Calculated properties

Within PET-MAD-S 1.6 (machine-learned potential), NbTiC (space group P4/nmm) is found to have a shear modulus (Hill average) of 114.8 GPa, a Young's modulus (Hill average) of 284.6 GPa, an elastic constant C11 of 348.7 GPa, an elastic constant C12 of 146.7 GPa, an elastic constant C13 of 103.0 GPa and an elastic constant C33 of 261.3 GPa. Within PET-OMat-S (machine-learned potential), Co₆TiZr₂Sc₃ (space group Cmmm) is found to have a formation energy of -0.4 eV/atom. Al₆Hf₂Y (space group P6/mmm) was studied in MS-B86bl, where its formation energy equals -0.4 eV/atom. Within vdW-DF2, CdNaI₃ (space group C2/m) (remark: doubtful) is found to have a hole mass (harmonic mean over directions) of 1.006 m_e. Hf2VSi2Ge (space group Cmmm) (on the lattice of Ti2VSi2Ge) was studied in DFT (r2SCAN) (remark: without LO-TO splitting), where its highest zone-center phonon equals 437 cm-1. RhScLiSb (space group F-43m) was studied in PET-OMAD-S (machine-learned potential), where its bulk modulus equals 112 GPa. Zr₂O (space group P-3m1) was studied in DFT (PBEsol), where its resistivity at 300 K equals 28 μΩ cm. ScLaC (space group Pmmn) was studied in PET-OMat-S (machine-learned potential) (remark: without LO-TO splitting), where its highest zone-center phonon equals 431 cm-1. NbS (space group Cm) was studied in DFT (r2SCAN), where its lattice constant a equals 8.633 Å, its lattice constant b equals 3.260 Å, its lattice constant c equals 4.904 Å, its density equals 6.202 g/cm³, its mean distance to the nearest neighbour equals 2.452 Å and its β of the conventional cell equals 104.1 °. CaMg2N2O8 (space group P-3) was studied in r2SCAN+rVV10, where its electron effective mass equals 0.58 m_e. PtCo₂Ni (space group P4/mmm) was studied in EAM (force field) (remark: without LO-TO splitting), where its highest zone-center phonon equals 282 cm-1. Within r2SCAN-L, Cu₂SiS₃ (space group Cmc2₁) ((010) plane strained biaxially by +1.5%) is found to have an energy relative to the unstrained cell of 3.413 meV/atom and a mean in-plane stress, positive in tension of 2.154 GPa.